| compound | symmetry | case | theory | result |
|---|---|---|---|---|
| Rb2TeSeS4 | P1 | - | DFT-PBEsol | Voigt–Reuss–Hill shear modulus 6.93 GPa; modulus of elasticity (Hill average) 18.20 GPa; highest phonon frequency at q = 0 for the cell used in the calculation 465.6 cm^-1; ΔH$_{mix}$ relative to RbSeS$_2$ (P1) and RbTeS$_2$ (P1) -18.46 meV per atom; Voigt-Reuss-Hill Poisson ratio ν$_{VRH}$ 0.314; longitudinal sound speed in the polycrystalline material 2.719 km s⁻¹ |
| Mo$_2$S$_8$VW | P-6m2 | neutral oxygen at an interstitial site (O$_{\mathrm{i}}$), 36-atom cell | r2SCAN+rVV10 | N(E) within ~0.4 eV of E$_F$ 0.106 states/eV per atom; spin polarization around the Fermi energy -45.74 %; total spin magnetic moment of the cell 2.88 μ_B; largest local magnetic moment (spin contribution) 0.944 μ_B |
| CMo$_2$Pt | P-3m1 | - | DFT-r2SCAN | N(E) within ~0.2 eV of E$_F$ 0.705 states/eV per atom; avg. Fermi velocity v$_F$ 4.411 10⁵ m/s |
| FeTa | Pm-3m | neutral iron on the tantalum site (Fe$_{\mathrm{Ta}}$), 32-atom cell | DFT (LDA) | N(E) within ~0.4 eV of E$_F$ 0.894 states/eV per atom; spin polarization around the Fermi energy 41.86 %; total spin magnetic moment of the cell 17.16 μ_B; largest local magnetic moment (spin contribution) 2.679 μ_B |